{"formula": "model 2 of the polar SiO2/4H-SiC interfaces", "case": "C atom (bonded to 1 O at 1.46 Å and 3 Si at 1.90 to 1.92 Å; 0.7 Å into the 4H-SiC from the interface at the C face (000-1) of 4H-SiC) in a stack", "xc": "HSE06", "remark": "one small model of the interface", "ground-state IAO charge of C [e]": -0.55}